formula	space group	case	functional	remark	Fermi contact term for ⁶⁹Ga [MHz]	axial hyperfine coupling constant b of ⁶⁹Ga (with A∥ = a + 2b) [MHz]
wurtzite GaN	P63mc	B on Ga's site next to a vacancy of Ga, charge 0, spin 3/2, about C1 symmetry, nucleus: Ga with 4 N at 1.93 to 1.99 Å, 1.99 Å from the atom with the most spin	r²SCAN on HSE06 geometries	the isotropic part lacks core polarization; in a test radical the isotropic part was over 25% off the all-electron value	-33.3	-0.67